hexagonal Zr (0001)/orthorhombic SrBi₂Ta₂O₉ (110) / r2SCAN+rVV10 / shortest interatomic distance across the interface: 2.04 angstrom / interface dipole (ID): 0.63 eV
X1 oxyorthosilicate-type La₂SiO₅ (−101) covered by Zn (0001) / r2SCAN+rVV10 (remark: this method failed a lab check: a work of adhesion's change between two substrates) / W_sep: 0.65 J m-2 / effective work of adhesion min(W_sep, 2γ_metal): 0.65 J m-2 / wetting angle θ: 83 degrees
Si (111) with a PdSb overlayer / r2SCAN with HSE06 band edges (remark: this method failed its lab check) / φBn: 0.54 eV / φBp: 0.58 eV
B-terminated aluminium diboride-type AlB₂ (0001) covered by Al (111) / r2SCAN+rVV10 / W_sep: 2.62 J m-2 / effective work of adhesion min(W_sep, 2γ_metal): 2.06 J m-2 / wetting angle θ: 0 degrees / interfacial distance: 1.99 angstrom
MoₓW₁₋ₓTe₂ (x = 0.25)/MoTe₂ heterobilayer / r2SCAN+rVV10 with HSE06 band edges (remark: this method failed a lab check: barrier for holes) / valence band step from Mo₀.₂₅W₀.₇₅Te₂ to MoTe₂: -0.270 eV
substitutional In on the Si site at the ScSi(010)/Si(001) interface, 1.69 x 10^14 cm^-2 / HSE06 (remark: a nearly equal site gives another shift; a lone dopant may differ; an idealized interface; the same calculation in r2SCAN failed its lab check) / relative energy when substituting for Si in the bulk-like region of Si (main interface site = 0): 1.13 eV / energy for Si-site substitution in the third atomic layer of Si with respect to the main interfacial site: 0.10 eV / solute energy relative to the main interface site (Si site, second atomic layer on the Si side): 0.00 eV / energy difference ΔE (Si site in the bulk-like region of ScSi minus main interfacial site): 0.90 eV
MoSi2-type TaNi₂ (001)/cubic CdSe (100) / r2SCAN+rVV10 (remark: this method failed a lab check: work of separation) / W_sep: 2.25 J m-2
fluorite-type CaF₂ (111) covered by Ce (001) / r2SCAN+rVV10 with HSE06 band edges / φBn: 2.19 eV
RuAl(110) on Al2O3(0001) (corundum structure) / r2SCAN+rVV10 (remark: this method failed a lab check: a work of adhesion's change between two substrates) / W_sep: 1.38 J m-2 / effective work of adhesion min(W_sep, 2γ_metal): 1.38 J m-2 / wetting angle θ: 119 degrees
cubic Lu₂O₃ (110)/fcc Au (110) / r2SCAN+rVV10 (remark: this method missed its lab check) / bulk-crystal DC dielectric constant of the film material in the thickness direction: 11.8 / bulk electronic dielectric constant of the film material normal to the interface: 3.94
fcc Pd (111)/orthorhombic Si₂CN₄ (100) interface / r2SCAN+rVV10 with HSE06 band edges (remark: this method failed a lab check: a barrier's change between two metals on one substrate) / φBn: 3.68 eV / φBp: 2.09 eV
cubic YMg (111)/monoclinic Nb₂O₅ (100) interface / r2SCAN+rVV10 with HSE06 band edges (remark: this method failed a lab check: a barrier's change between two metals on one substrate) / φBn: 0.35 eV / φBp: 3.75 eV
Cmcm Gd3NbO7(010) on P42/nmc ZrO2(001) / r2SCAN+rVV10 with HSE06 band edges (remark: 4f levels left out) / valence band step from ZrO₂ to Gd₃NbO₇: 2.35 eV / conduction band step from ZrO₂ to Gd₃NbO₇: 0.91 eV
Sn₃Al on top of a-HfO₂ / r²SCAN (remark: a learned potential made the glass; this method failed a lab check: effective work function on HfO₂) / effective work function: 3.819 eV
P-4m2 Si3Ge(112) [diamond structure (110)] on F-43m GaP(110) / r2SCAN+rVV10 (remark: not checked against measurements) / valence band step from GaP to Si₃Ge: 0.63 eV / conduction band step from GaP to Si₃Ge: -0.69 eV
fcc Cu (111)/monoclinic Ga₂O₃ (100) interface / r2SCAN+rVV10 with HSE06 band edges (remark: this method failed a lab check: a barrier's change between two metals on one substrate) / φBn: 0.56 eV / φBp: 3.61 eV [lab value: Cu on Ga2O3 (β): Schottky barrier for electrons = 1.32 eV (film, 1.6e+18 carriers per cm³, n-type, sputtered contact on PLD epilayer, ideality factor 1.03, I-V)]
CaHfO₃/BaₓSr₁₋ₓTiO₃ (x = 0.5) heterostructure grown on SrTiO₃(001) / a dielectric-dependent hybrid with spin–orbit coupling / valence band step from Ba₀.₅Sr₀.₅TiO₃ to CaHfO₃: -0.659 eV / calculated band gap of CaHfO₃: 6.712 eV / calculated band gap of Ba₀.₅Sr₀.₅TiO₃: 3.300 eV
InₓGa₁₋ₓP (x = 0.0625)/AlₓGa₁₋ₓP (x = 0.6875) heterostructure grown on AlP(110) / HSE06 with spin–orbit coupling / conduction band step from In₀.₀₆₂₅Ga₀.₉₃₇₅P to Al₀.₆₈₇₅Ga₀.₃₁₂₅P: -0.400 eV / valence band step from Al₀.₆₈₇₅Ga₀.₃₁₂₅P to In₀.₀₆₂₅Ga₀.₉₃₇₅P: 0.428 eV / calculated band gap of In₀.₀₆₂₅Ga₀.₉₃₇₅P: 2.205 eV / calculated band gap of Al₀.₆₈₇₅Ga₀.₃₁₂₅P: 2.233 eV
cubic CaTe (100)/tetragonal Cu₂ZnGeS₄ (001) stack / r2SCAN+rVV10 with HSE06 band edges / valence band step from Cu₂ZnGeS₄ to CaTe: -0.05 eV / conduction band step from Cu₂ZnGeS₄ to CaTe: 0.31 eV
Fm-3m ZrN(100) on Cmc21 Cs2S3(110) / r2SCAN+rVV10 / shortest interatomic distance across the interface: 2.70 angstrom / interface dipole (ID): 0.38 eV
C in place of Ge at the interface of NiGe(001) on Ge(001), 1.03×10¹⁴ per cm² / r²SCAN (remark: another sort of site lies lower; the contact is strongly strained; an idealized interface; this method failed its lab check) / energy difference ΔE (Ni site in the bulk-like region of NiGe minus main interfacial site): 1.09 eV / energy difference ΔE (Ge site in the bulk-like region of NiGe minus main interfacial site): 1.15 eV
single-layer PtS₂ supported on Pd (100) / r2SCAN+rVV10 / work per unit area to rigidly separate the interface: 1.899 J m-2 / interlayer distance: 2.028 angstrom / WF of the contact: 5.172 eV / VL shift on addition of the two-dimensional layer: 0.228 eV
C2/c Y2SiO5(20-1) on phosphorene, which rearranged / r2SCAN+rVV10 (remark: this method missed its lab check) / static εzz of the film (z along the normal): 10.9
Rh on diamond(111) / r2SCAN with HSE06 band edges (remark: this method failed its lab check) / φBn: 4.28 eV / φBp: 1.01 eV